DFT results

When a C atom (in a molecule with no bond to the surface; bonded to 3 H and C) of intact adsorbed EtOH on α-cristobalite SiO<sub>2</sub>(101) with 4.9 Q³ silanols/nm² (areal coverage of 0.61 per square nanometer) is calculated with r2SCAN ΔSCF on r2SCAN+rVV10 geometries (remark: not checked against measurements), the core-level C 1s binding-energy shift (relative to C bonded to 3 H and C in gaseous EtOH) is 0.18 eV, the initial-state part of the C 1s shift (relative to C bonded to 3 H and C in gaseous EtOH) is 0.80 eV and the final-state (screening) part of the C 1s shift (relative to C bonded to 3 H and C in gaseous EtOH) is -0.62 eV.

When a polar o-phase (Pca21) Hf<sub>0.5</sub>Zr<sub>0.5</sub>O<sub>2</sub> (101) film with 12 layers of metal ions and vacuum on both sides (spontaneous polarization along c, Hf and Zr on alternating atomic planes, 1 F⁻ per 37 Å² added at the positive surface with an equal number of O exchanged for F at the negative one) is calculated with one-shot HSE06 on r2SCAN+rVV10 orbitals and geometries (remark: not checked against measurements; the k-mesh can miss a band edge), the ionization energy at the positive polar face is 7.66 eV, the ionisation energy I of the surface with negative bound charge is 7.95 eV, the E<sub>vac</sub> − E<sub>CBM</sub> at the positive polar face is 2.54 eV, the P− surface electron affinity is 2.83 eV and the theoretical energy band gap (counting any surface states) is 5.12 eV.

We ran rev-vdW-DF2//r2SCAN+rVV10 on the etch step (*Si)2(*SiH)SiH + Br2(g) → (*Si)(*SiH)SiHBr + *SiBr (Br2 breaking the Si-Si back bond) on Si(100)-(2×1), with one H on each dimer atom (1.18 nm² cell) (remark: not checked against measurements) and found that its binding energy of the reactant on the surface before reaction (negative if bound) is -0.39 eV, its reaction energy ΔE<sub>r</sub> from the isolated reactants to the product is -1.05 eV and its energy of reaction at the most stable site found, referenced to the separated reactants is -1.21 eV.

When an O atom (neighbours Ga at 1.87 Å (which has 5 O), In at 2.05 Å (5 O), In at 2.14 Å (6 O); 1.94 Å from the defect) at an O vacancy (charge +2; the missing O was bonded to 3 In; nearest metals In at 2.3 Å, In at 2.5 Å, In at 2.7 Å, In at 3.2 Å and Ga at 3.5 Å) in amorphous phase of InGaZnO<sub>4</sub> (270 K/ps quench) (1 eV line broadening, absolute energy scale set by the measured peak of ZnO) is calculated with LAK with a full core hole on r2SCAN geometries (remark: such values missed their lab check; a learned potential made the glass), the O K-edge absorption onset at a cross section of 0.25 Mb is 531.19 eV, the centroid energy of the O K-edge absorption spectrum between 528 and 548 eV is 538.76 eV, the location of the 1st of 4 maxima in the O K-edge absorption cross-section is 533.5 eV, the O K-edge XAS peak position (peak 2 of 4) is 537.9 eV, the O K-edge absorption peak energy (3rd of 4 peaks) is 540.5 eV and the photon energy of the 4th of 4 absorption maxima at the oxygen K edge is 546.0 eV.

We ran RPBE at r2SCAN's lattice on Sn on Hf's site next to interstitial H in monoclinic HfO2 [P21/c] (charge -1, C1 symmetry, local vibrational mode: the highest of 3) and found that its harmonic wavenumber ν̃ is 1440 cm⁻¹.

When Me-amd* + NH<sub>3</sub>* → HMe-amd* + NH<sub>2</sub>* on the Ru(10-15) surface (HMe-amd: N,N'-dimethylacetamidine, Me-amd: N,N'-dimethylacetamidinate) is calculated with harmonic transition-state theory on optB88-vdW//rev-vdW-DF2 (remark: the same calculation in rev-vdW-DF2 missed its lab check on barriers), the log10 of the site-normalized forward rate constant in s⁻¹ at unit coverages, 200 °C is 3.5, the log10 of the site-normalized forward rate constant in s⁻¹ at unit coverages, 300 °C is 4.9, the log10 of the site-normalized forward rate constant in s⁻¹ at unit coverages, 400 °C is 5.8 and the log10 of the reverse rate constant in s⁻¹ at 300 °C, per site at unit coverages is 6.2.

When a Mo atom (bonded to 2 O and 2 Cl, and to O and Mo of the surface) of intact adsorbed MoO2Cl2 on Mo(110), with half a layer of O in threefold hollows (2×1) (coverage 0.89 per nm²) is calculated with RPBE ΔSCF on r2SCAN+rVV10 geometries (remark: not checked against measurements; partly dissociated, with a bond stretched by over 18%; less sure for a transition metal in a compound), the Mo 3d5/2 core-level shift (CLS) referenced to Mo with 2 O and 2 Cl neighbors in the free MoO<sub>2</sub>Cl<sub>2</sub> molecule, with the adsorbate-free substrate's work function added is -4.60 eV.